PBE+U run on strontium nickel rhodium oxide Sr3NiRhO6 [R-3c] finished: formation energy = -2.32 eV per atom
DFT-LDA run on YAlO3 (yttrium orthoaluminate) [R-3c], +1% (0001) biaxial strain finished: energy relative to the unstrained cell = 3.132 meV/atom, mean in-plane stress, positive in tension = 5.098 GPa